DFT results

Compound; Space group; Case; Functional; Result
monoclinic ordered HfS₁.₅Se₀.₅; #11; two-dimensional structure, 2-layer stack; HSE06+D3; "⟨dNN⟩ 2.553 angstrom; height difference Δz between the highest and lowest atoms 9.172 angstrom; average spacing between adjacent layers 6.264 angstrom"
tetragonal Pt₃Al; #127; Co_{Al} center, 1 of 8 replaced; DFT (r2SCAN); "mean density of states in a window of roughly ±0.4 eV centred on EF 0.593 states/eV per atom; spin polarization near the Fermi level -7.54 %; maximum local spin moment 2.396 μ_B"